Calculated properties

[ωB97M-V/SMD//B3LYP-D4 with no outer waters and a literature proton hydration energy] reaction [Co(C₄H₄O₆)(H₂O)₄]⁺ ⇌ [Co(C₄H₃O₆)(H₂O)₃] + H₂O + H⁺ in aqueous solution, ligand, in any protonation state: L-tartrate (remark: this method missed its lab check; the method's mean absolute error on like measurements is 4.1 log units): negative base-10 logarithm of the acid dissociation constant at 25 °C = -4.0, standard-state reaction Gibbs free energy (25 °C) = -22.7 kJ mol⁻¹
[PBE0-D3(BJ)/SMD//B3LYP-D4 with no outer waters and a literature proton hydration energy] protolytic equilibrium [Sn(C₃H₂O₄)(OH)₂(H₂O)₂] ⇌ [Sn(C₃H₂O₄)(OH)₃(H₂O)]⁻ + H⁺ in aqueous medium, ligand, in any protonation state: malonate (remark: the same calculation in ωB97M-V/SMD missed its lab check; the method's mean absolute error on like measurements is 4.1 log units): negative base-10 logarithm of the acid dissociation constant at 25 °C = 1.3
[r2SCAN-D4/SMD//B3LYP-D4 with 12 explicit outer waters] aqueous equilibrium [Ag(SO4)(H2O)3]⁻ ⇌ [Ag(SO4)(OH)]²⁻ + 2 H2O + H⁺, ligand, in any protonation state: sulfate (remark: the same calculation in ωB97M-V/SMD missed its lab check; the method's mean absolute error on like measurements is 2.6 log units): negative base-10 logarithm of the acid dissociation constant at 25 °C = 5.7
[r2SCAN-D4/SMD//B3LYP-D4 with 12 explicit outer waters] deprotonation of [Au(NO₃)(H₂O)₃]²⁺ in water to give [Au(NO₃)(OH)(H₂O)₂]⁺ and H⁺, ligand, in any protonation state: nitrate (remark: the same calculation in ωB97M-V/SMD missed its lab check; the method's mean absolute error on like measurements is 2.6 log units): negative base-10 logarithm of the acid dissociation constant at 25 °C = -2.6
[PBE0-D3(BJ)/SMD//B3LYP-D4 with 12 explicit outer waters] the aqueous equilibrium [TaO(C2HO4)(C2O4)(H2O)2] ⇌ [Ta(C2O4)2(OH)2(H2O)]⁻ + H⁺, ligand, in any protonation state: oxalate (remark: the same calculation in ωB97M-V/SMD missed its lab check; the method's mean absolute error on like measurements is 2.2 log units): negative base-10 logarithm of the acid dissociation constant at 25 °C = -1.8
[ωB97M-V/SMD//B3LYP-D4 with no outer waters and a literature proton hydration energy] ionization of the monoanion [Te(C₃H₂O₄)(OH)₅]⁻ to the dianion [TeO(C₃H₂O₄)(OH)₄]²⁻ and H⁺ in aqueous media, ligand, in any protonation state: malonate (remark: this method missed its lab check; the method's mean absolute error on like measurements is 4.1 log units): negative base-10 logarithm of the acid dissociation constant at 25 °C = 7.0, standard-state reaction Gibbs free energy (25 °C) = 40.1 kJ mol⁻¹
[ωB97M-V/C-PCM//B3LYP-D4 with no outer waters and a literature proton hydration energy] deprotonation of [Cr(NO₃)(H₂O)₅]²⁺ in water to give [Cr(NO₃)(OH)(H₂O)₄]⁺ and H⁺, ligand, in any protonation state: nitrate (remark: the same calculation in ωB97M-V/SMD missed its lab check; a structure keeps a stray imaginary mode): negative base-10 logarithm of the acid dissociation constant at 25 °C = -8.9
[LC-ωPBE-D3(BJ)/SMD//B3LYP-D4 with no outer waters and a literature proton hydration energy] dissociation of [Sc(C₂O₄)(H₂O)₅]⁺ into [Sc(C₂O₄)(OH)(H₂O)₄] and H⁺ in aqueous solution, ligand, in any protonation state: oxalate (remark: the same calculation in ωB97M-V/SMD missed its lab check; the method's mean absolute error on like measurements is 4.1 log units): negative base-10 logarithm of the acid dissociation constant at 25 °C = 5.3
[ωB97M-V/SMD//B3LYP-D4 with no outer waters and a literature proton hydration energy] dissociation of [Cd(C₂H₈N₂)(H₂O)₄]²⁺ into [Cd(C₂H₈N₂)(OH)(H₂O)₂]⁺, H₂O and H⁺ in water, ligand, in any protonation state: ethylenediamine (remark: this method missed its lab check; the method's mean absolute error on like measurements is 4.1 log units): negative base-10 logarithm of the acid dissociation constant at 25 °C = 9.2, standard-state reaction Gibbs free energy (25 °C) = 52.6 kJ mol⁻¹
[ωB97M-V/SMD//B3LYP-D4 with no outer waters and a literature proton hydration energy] dissociation of [Ru(C₂H₃O₂)(H₂O)₅]⁺ into [Ru(C₂H₃O₂)(OH)(H₂O)₄] and H⁺ in aqueous solution, ligand, in any protonation state: acetate (remark: this method missed its lab check; the method's mean absolute error on like measurements is 4.1 log units): negative base-10 logarithm of the acid dissociation constant at 25 °C = 10.6, standard-state reaction Gibbs free energy (25 °C) = 60.5 kJ mol⁻¹
[r2SCAN-D4/SMD//B3LYP-D4 with no outer waters and a literature proton hydration energy] acid dissociation [Bi(C₄H₄O₆)(H₂O)₅]⁺ ⇌ [Bi(C₄H₃O₆)(H₂O)₃] + 2 H₂O + H⁺ in water, ligand, in any protonation state: L-tartrate (remark: the same calculation in ωB97M-V/SMD missed its lab check; the method's mean absolute error on like measurements is 4.0 log units): negative base-10 logarithm of the acid dissociation constant at 25 °C = -0.3
[ωB97M-V/SMD//B3LYP-D4 with no outer waters and a literature proton hydration energy] protolytic equilibrium [Ag(CH₂N₅)(H₂O)] ⇌ [Ag(CH₂N₅)(OH)]⁻ + H⁺ in aqueous medium, ligand, in any protonation state: 5-aminotetrazolate (remark: this method missed its lab check; the method's mean absolute error on like measurements is 4.1 log units): negative base-10 logarithm of the acid dissociation constant at 25 °C = 9.9, standard-state reaction Gibbs free energy (25 °C) = 56.4 kJ mol⁻¹
[r2SCAN-D4/SMD//B3LYP-D4 with no outer waters and a literature proton hydration energy] protolytic equilibrium [Pt(C₃H₂O₄)(H₂O)₂] ⇌ [Pt(C₃H₂O₄)(OH)(H₂O)]⁻ + H⁺ in aqueous medium, ligand, in any protonation state: malonate (remark: the same calculation in ωB97M-V/SMD missed its lab check; the method's mean absolute error on like measurements is 4.0 log units; a structure keeps a stray imaginary mode): negative base-10 logarithm of the acid dissociation constant at 25 °C = 4.0
[ωB97M-V/SMD//B3LYP-D4 with 12 explicit outer waters] the aqueous equilibrium [Ru(C3H3O4)(H2O)4]⁺ ⇌ [Ru(C3H2O4)(H2O)4] + H⁺, ligand, in any protonation state: malonate (remark: this method missed its lab check; the method's mean absolute error on like measurements is 1.6 log units): negative base-10 logarithm of the acid dissociation constant at 25 °C = 1.0, standard-state reaction Gibbs free energy (25 °C) = 6.0 kJ mol⁻¹
[ωB97M-V/SMD//B3LYP-D4 with 12 explicit outer waters plus a DLPNO-CCSD(T) correction found without them] protolytic equilibrium [MoO₂(C₂H₃O₂)(C₂H₄O₂)(OH)(H₂O)] ⇌ H⁺ + [MoO₃(C₂H₃O₂)(C₂H₄O₂)]⁻ + H₂O in aqueous medium, ligand, in any protonation state: acetate (remark: the same calculation in ωB97M-V/SMD missed its lab check; the method's mean absolute error on like measurements is 1.9 log units): negative base-10 logarithm of the acid dissociation constant at 25 °C = 2.6
[PBE0-D3(BJ)/SMD//B3LYP-D4 with 12 explicit outer waters] deprotonation of [TiCl(H₂O)₅]²⁺ in water to give [TiCl(OH)(H₂O)₄]⁺ and H⁺ (remark: the same calculation in ωB97M-V/SMD missed its lab check; the method's mean absolute error on like measurements is 2.2 log units): negative base-10 logarithm of the acid dissociation constant at 25 °C = -0.6
[r2SCAN-D4/SMD//B3LYP-D4 with no outer waters and a literature proton hydration energy] protolytic equilibrium [FeCl₂(H₂O)₄] ⇌ H⁺ + [FeCl₂(OH)(H₂O)₂]⁻ + H₂O in aqueous medium (remark: the same calculation in ωB97M-V/SMD missed its lab check; the method's mean absolute error on like measurements is 4.0 log units): negative base-10 logarithm of the acid dissociation constant at 25 °C = 7.2
[r2SCAN-D4/SMD//B3LYP-D4 with 12 explicit outer waters] the aqueous equilibrium [As(C2O4)(OH)4]⁻ ⇌ [AsO2(C2O4)(OH)]²⁻ + H2O + H⁺, ligand, in any protonation state: oxalate (remark: the same calculation in ωB97M-V/SMD missed its lab check; the method's mean absolute error on like measurements is 2.6 log units): negative base-10 logarithm of the acid dissociation constant at 25 °C = 6.1
[PBE0-D3(BJ)/SMD//B3LYP-D4 with no outer waters and a literature proton hydration energy] dissociation of [ScF₂(H₂O)₄]⁺ into [ScF₂(OH)(H₂O)₃] and H⁺ in aqueous solution (remark: the same calculation in ωB97M-V/SMD missed its lab check; the method's mean absolute error on like measurements is 4.1 log units): negative base-10 logarithm of the acid dissociation constant at 25 °C = 6.9
[ωB97M-V/SMD//B3LYP-D4 with no outer waters and a literature proton hydration energy] reaction [Ga(C₃H₄N₂)₂(H₂O)₄]³⁺ ⇌ [Ga(C₃H₄N₂)₂(OH)(H₂O)₃]²⁺ + H⁺ in aqueous solution, ligand, in any protonation state: pyrazole (remark: this method missed its lab check; the method's mean absolute error on like measurements is 4.1 log units): negative base-10 logarithm of the acid dissociation constant at 25 °C = -3.6, standard-state reaction Gibbs free energy (25 °C) = -20.3 kJ mol⁻¹
[r2SCAN-D4/SMD//B3LYP-D4 with no outer waters and a literature proton hydration energy] protolytic equilibrium [WOF(OH)₂(H₂O)₂] ⇌ H⁺ + [WOF(OH)₃]⁻ + H₂O in aqueous medium (remark: the same calculation in ωB97M-V/SMD missed its lab check; the method's mean absolute error on like measurements is 4.0 log units): negative base-10 logarithm of the acid dissociation constant at 25 °C = 1.0
[ωB97M-V/C-PCM//B3LYP-D4 with no outer waters and a literature proton hydration energy] aqueous equilibrium [As(HPO₄)(OH)₄]⁻ ⇌ [AsO₂(HPO₄)(OH)]²⁻ + H₂O + H⁺, ligand, in any protonation state: phosphate (remark: the same calculation in ωB97M-V/SMD missed its lab check): negative base-10 logarithm of the acid dissociation constant at 25 °C = 3.0
[ωB97M-V/SMD//B3LYP-D4 with 12 explicit outer waters] reaction [Pb(C₂H₄NO₂)(H₂O)₃]⁺ ⇌ [Pb(C₂H₄NO₂)(OH)(H₂O)] + H₂O + H⁺ in aqueous solution, ligand, in any protonation state: glycinate (remark: this method missed its lab check; the method's mean absolute error on like measurements is 1.6 log units): negative base-10 logarithm of the acid dissociation constant at 25 °C = 7.0, standard-state reaction Gibbs free energy (25 °C) = 40.0 kJ mol⁻¹
[LC-ωPBE-D3(BJ)/SMD//B3LYP-D4 with no outer waters and a literature proton hydration energy] protolytic equilibrium [Au(C₃H₃O₄)(H₂O)] ⇌ [Au(C₃H₃O₄)(OH)]⁻ + H⁺ in aqueous medium, ligand, in any protonation state: malonate (remark: the same calculation in ωB97M-V/SMD missed its lab check; the method's mean absolute error on like measurements is 4.1 log units): negative base-10 logarithm of the acid dissociation constant at 25 °C = 6.2